Simulation summary

Task: estimate the DFT (PBEsol) result for a (100) film of ZrTiSi2 (about 8 Å thick (on the ordered crystal's own axes)).
Answer: density of states within about 0.2 eV of the Fermi energy 0.582 states/eV per atom

Q: What does DFT (r2SCAN) give for Mo5As4(110) (I4/m) (6.8 Å thick layer)?
A: The density of states within about 0.2 eV of the Fermi energy is 0.773 states/eV per atom.

Q: What does DFT (PBEsol) give for the (111) surface of purple plague (Al2Au) (Fm-3m) (6.9 Å film)?
A: The density of states within about 0.2 eV of the Fermi energy is 0.614 states/eV per atom.

Q: What does vdW-DF-C09 give for CoAgAl2(110) (P4/mmm) (6.1 Å thick layer)?
A: The density of states within about 0.2 eV of the Fermi energy is 0.785 states/eV per atom and the largest atomic spin magnetic moment is 0.009 μ_B.

Task: estimate the optB88-vdW result for the (100) surface of Ni2GeSi (Pmn21) (6.8 Å film).
Answer: density of states within about 0.2 eV of the Fermi energy 0.446 states/eV per atom

Q: What does RPBE give for Hf2PtCu(110) (P4/mmm) (7.0 Å thick layer)?
A: The density of states within about 0.2 eV of the Fermi energy is 1.097 states/eV per atom.

Q: What does r²SCAN+rVV10 give for NiCu(001) (C2/m) (16.8 Å thick layer) (remark: doubtful)?
A: The density of states within about 0.2 eV of the Fermi energy is 1.074 states/eV per atom.

Task: estimate the vdW-DF-cx result for WMoC(010) (P2_12_12) (5.2 Å thick layer).
Answer: density of states within about 0.2 eV of the Fermi energy 0.650 states/eV per atom